Calculated properties

[r2SCAN meta-GGA] La2Ni3Si in P-6m2: phonon-limited resistivity at 300 K = 39 μΩ cm
[DFT (PBEsol)] tetragonal IrAu3 in I4/mmm, using the IrPt3 cell parameters: phonon-limited resistivity at 300 K = 10 μΩ cm